beta-lutetium pyrosilicate, Rh_{Lu} defect, 1 in 6 by HSE → lattice constant a 6.692 Å, lattice constant b 8.742 Å, lattice constant c 4.701 Å, mean distance from the doped site to its 6 nearest neighbours 2.067 Å, change in volume per atom -3.002 %
TlCuHfSe3 (space group Cmcm), Cd_{Tl} defect, 16.7% Cd by r²SCAN → lattice constant a 3.838 Å, lattice constant b 14.57 Å, lattice constant c 10.14 Å, mean distance from the doped site to its 12 nearest neighbours 3.512 Å, change in volume per atom -1.118 %